Calculated properties

Calculations on Ti4Fe2PdPtSb4 (I-4) with HSE yield an energy relative to the composition-weighted average of Ti2FePtSb2 and Ti2FePdSb2 in their I-42d forms of 0.406 meV atom⁻¹.